Calculated properties

At the level of a mean-field microkinetic model on rev-vdW-DF2 (worse than guessing on published processes), thermal ALD of Ni2Al3 on Al-terminated Ni2Al3(10-11) from Ni(EtCp)2, then Al(N(CH3)2)3, then H2 (doses: 10 Pa for 2 s then 100 Pa for 10 s then 100 Pa for 10 s, with 5 s purges) (remark: this model missed its lab check; the model has no sink for the precursor's carbon, so any that stays limits growth; saturation is unsure, as dense layers rebuild the surface; no growth of Ni2Al3, with solid C favoured; that may be false, as this functional puts deposition too far uphill) shows a net Al atom uptake per ALD cycle at 200 °C of 0.00 atoms/nm² and a net Ni atom uptake per ALD cycle at 200 °C of 0.00 atoms/nm².
At the level of a mean-field microkinetic model on RPBE//rev-vdW-DF2 (worse than guessing on published processes), thermal ALD of ZrAl3 on Al-terminated D023-ZrAl3(110) from ZrBr4, then Al(CH3)3 (doses: 10 Pa for 2 s then 100 Pa for 10 s, with 5 s purges) (remark: this model missed its lab check; saturation is unsure, as dense layers rebuild the surface; no growth of ZrAl3, with solid ZrC favoured; that may be false, as this functional puts deposition too far uphill) shows a net Al atom uptake per ALD cycle at 200 °C of 0.050 atoms/nm² and a net Zr atom uptake per ALD cycle at 200 °C of 0.00 atoms/nm².
According to a mean-field microkinetic model on r2SCAN+rVV10//rev-vdW-DF2 (worse than guessing on published processes), thermal ALD of CuAl2 on Al/Cu-terminated θ-CuAl2(101) from Cu(P(CH3)3)(acac), then Al(CH3)3, then H2 (doses: 10 Pa for 2 s then 100 Pa for 10 s then 100 Pa for 10 s, with 5 s purges, acac: acetylacetonate) (remark: this model missed its lab check; growth from the precursor alone may be false; the precursor already loosens a ligand as it lands; the model has no sink for the precursor's carbon, so any that stays limits growth; saturation is unsure, as dense layers rebuild the surface; no growth of CuAl2, with solid Al2O3 favoured; that may be false, as this functional puts deposition too far uphill) has a net Al atom uptake per ALD cycle at 100 °C of 0.00 atoms/nm² and a net Cu atom uptake per ALD cycle at 100 °C of 0.00 atoms/nm².
According to a mean-field microkinetic model on rev-vdW-DF2 (worse than guessing on published processes), thermal ALD of CuAl on Al/Cu-terminated η2-CuAl(001) (axes b < c < a) from Cu(dmap)2, then AlH(CH3)2 (doses: 10 Pa for 2 s then 100 Pa for 10 s, with 5 s purges, dmap: 1-dimethylamino-2-propoxide) (remark: this model missed its lab check; growth from the precursor alone may be false; the precursor already loosens a ligand as it lands; the model has no sink for the precursor's carbon, so any that stays limits growth; saturation is unsure, as dense layers rebuild the surface; by-products leave only because the model's crowding weakens their binding; the cycles deposit an excess of the co-reactant's metal, off the film's composition, with solid Al2O3 favoured; the amount may depend on the film's assumed reach; the co-reactant alone keeps depositing its own metal) has a net Al atom uptake per ALD cycle at 100 °C of 50 atoms/nm² and a net Cu atom uptake per ALD cycle at 100 °C of 4.8 atoms/nm².
At the level of a mean-field microkinetic model on RPBE//rev-vdW-DF2 (worse than guessing on published processes), thermal ALD of NiAl on Al/Ni-terminated NiAl(110) from Ni(dmap)2, then Al(CH3CH(CH2)CH3)3 (doses: 10 Pa for 2 s then 100 Pa for 10 s, with 5 s purges, dmap: 1-dimethylamino-2-propoxide) (remark: this model missed its lab check; growth from the precursor alone may be false; the model has no sink for the precursor's carbon, so any that stays limits growth; no growth of NiAl; that may be false, as this functional puts deposition too far uphill) shows a net Al atom uptake per ALD cycle at 100 °C of 0.00 atoms/nm², a net Ni atom uptake per ALD cycle at 100 °C of 0.00 atoms/nm², a net Al atom uptake per ALD cycle at 200 °C of 0.00 atoms/nm², a net Ni atom uptake per ALD cycle at 200 °C of 0.00 atoms/nm², a net Al atom uptake per ALD cycle at 300 °C of 0.00 atoms/nm² and a net Ni atom uptake per ALD cycle at 300 °C of 0.00 atoms/nm².
According to a mean-field microkinetic model on r2SCAN+rVV10//rev-vdW-DF2 (worse than guessing on published processes), thermal ALD of RuAl on Al/Ru-terminated RuAl(110) from Ru(C6H6)(chd), then AlH(CH3)2 (doses: 10 Pa for 2 s then 100 Pa for 10 s, with 5 s purges, chd: 1,3-cyclohexadiene) (remark: this model missed its lab check; the model has no sink for the precursor's carbon, so any that stays limits growth; the slab's lower magnetic state isn't used; no growth of RuAl, with solid C favoured; that may be false, as this functional puts deposition too far uphill) has a net Al atom uptake per ALD cycle at 400 °C of 0.00 atoms/nm² and a net Ru atom uptake per ALD cycle at 400 °C of 0.00 atoms/nm².